Computed values

- B11 TiAu [#129]: HISS density of states within about 0.2 eV of the Fermi level 0.369 states/eV per atom, mean Fermi velocity 5.726 10⁵ m/s
- Co4NiCu2 [R3m], (11-20) surface, 4.9 Å film: PBEsol density of states within about 0.2 eV of the Fermi level 1.069 states/eV per atom, largest spin moment on one atom 1.884 μB